First-principles data

Formula & Space group & Theory & Remark & E$_{form}$ [eV/atom] \\
\hline
ordered Cs$_{0.5}$Rb$_{0.25}$K$_{0.25}$Cl & P2/m & r2SCAN & - & -2.23 \\
InGa$_5$Sb$_4$As$_2$ & P1 & r2SCAN+SOC & doubtful: it includes the strain energy of another functional's geometry & -0.28 \\
Pb$_2$SrHf$_2$O$_7$ & I4/mmm & r2SCAN & - & -2.80 \\
KAgZnSeS & P$\bar{1}$ & SOGGA & - & -0.65 \\
Mg$_5$Li & P$\bar{6}$2m & PBEsol & - & -0.03 \\
Sc$_4$FeRu$_3$In$_4$ & Imm2 & BEEF-vdW & doubtful: it includes the strain energy of another functional's geometry & -0.31 \\
PbCd$_4$SeTe$_4$ & R3m & vdW-DF3-opt1 & doubtful: it includes the strain energy of another functional's geometry & -0.35 \\
GaAl$_2$BP$_4$ & Pm & RPA@r2SCAN & - & -0.52 \\
Li$_3$Au & Fm$\bar{3}$m & HSE06 & doubtful: it includes the strain energy of another functional's geometry & -0.37 \\
WTiC$_2$ & P31m & PBEsol & - & -0.01 \\
TiNbAl$_2$ & P4/mmm & LDA & - & -0.39 \\
Li2TeI6 & R-3 & PET-OMat-S+D3(BJ) (machine-learned potential) & - & -0.95 \\